DFT results

intermetallic W3Ag (space group P2/m), +3% (010) biaxial strain, out-of-plane dimension fixed by PBE => average DOS within approximately ±0.2 eV of the Fermi level 0.735 states/eV per atom, strain energy 46.03 meV per atom, average in-plane stress (tensile positive) 13.92 GPa
strontium tantalum tin oxide Sr2TaSnO6 (space group Fm-3m) by PBE => average DOS within approximately ±0.2 eV of the Fermi level 0.199 states/eV per atom
manganese (Mn) (space group Im-3m) by PBE => average DOS within approximately ±0.2 eV of the Fermi level 2.038 states/eV per atom, avg. Fermi velocity v_F 2.648 10⁵ m/s, spin polarization near the Fermi level 50.91 %, max. atomic spin moment m_s 0.792 μ_B [experiment: Mn (α-Mn, I-43m): ordered moment = 1.78 μB (for Mn, second of four inequivalent Mn sites)]
intermetallic TaCd3 (space group Pm-3m), (001) biaxial strain, ε = -1% by SCAN => average DOS within approximately ±0.2 eV of the Fermi level 0.340 states/eV per atom, avg. Fermi velocity v_F 5.707 10⁵ m/s
magnesium tin nitride (MgSnN2) (space group P-6m2) by PBEsol (remark: doubtful) => average DOS within approximately ±0.2 eV of the Fermi level 0.050 states/eV per atom
TiAs (space group Fm-3m) by PBEsol => average DOS within approximately ±0.2 eV of the Fermi level 0.751 states/eV per atom, avg. Fermi velocity v_F 4.471 10⁵ m/s, polycrystalline shear modulus in the Voigt-Reuss-Hill approximation 67.60 GPa, aggregate Young's modulus Y (VRH) 172.4 GPa, elastic stiffness constant C11 307.9 GPa, elastic stiffness constant C12 37.78 GPa
strontium titanium tantalum oxide Sr2TiTaO6 (space group P4/mmm) by r2SCAN => average DOS within approximately ±0.2 eV of the Fermi level 0.214 states/eV per atom
titanium dichloride (TiCl2) (space group P-3m1) by PBEsol => average DOS within approximately ±0.2 eV of the Fermi level 0.763 states/eV per atom, avg. Fermi velocity v_F 2.805 10⁵ m/s, spin polarization near the Fermi level 11.82 %, max. atomic spin moment m_s 0.209 μ_B
intermetallic Cu2IrGa (space group Fm-3m), at a pressure of 15 GPa by PBEsol => average DOS within approximately ±0.2 eV of the Fermi level 0.419 states/eV per atom, avg. Fermi velocity v_F 7.156 10⁵ m/s
intermetallic FeCoPdCu (space group Pmmm) by LDA => average DOS within approximately ±0.2 eV of the Fermi level 0.859 states/eV per atom, avg. Fermi velocity v_F 2.925 10⁵ m/s, spin polarization near the Fermi level -60.20 %, max. atomic spin moment m_s 2.842 μ_B
tin (Sn) (space group R-3) by revTPSS => average DOS within approximately ±0.2 eV of the Fermi level 0.189 states/eV per atom
zirconium oxide Zr3O (space group R-3c) by PBEsol (remark: doubtful) => average DOS within approximately ±0.2 eV of the Fermi level 0.448 states/eV per atom
CoAg (space group P63/mmc), on the lattice of CoPd by PBE => average DOS within approximately ±0.2 eV of the Fermi level 1.063 states/eV per atom, avg. Fermi velocity v_F 3.129 10⁵ m/s, spin polarization near the Fermi level -72.81 %, max. atomic spin moment m_s 1.698 μ_B
intermetallic YNi4Al (space group P-6m2) by LDA => average DOS within approximately ±0.2 eV of the Fermi level 0.697 states/eV per atom
TiSe2 (space group Fm-3m), at 2 GPa by PBE => average DOS within approximately ±0.2 eV of the Fermi level 1.056 states/eV per atom, avg. Fermi velocity v_F 2.456 10⁵ m/s, spin polarization near the Fermi level 80.48 %, max. atomic spin moment m_s 0.348 μ_B, ΔH relative to P42/nmc 52.35 meV per atom
intermetallic Fe5Ni3 (space group Cmmm) by PBEsol => average DOS within approximately ±0.2 eV of the Fermi level 0.796 states/eV per atom, spin polarization near the Fermi level -55.74 %, max. atomic spin moment m_s 2.700 μ_B